Computed values

## HgSe (Pnma, #62)
r2SCAN+rVV10 results
mean Bader basin volume (Hg): 25.9 Å³
mean Bader basin volume (Se): 28.8 Å³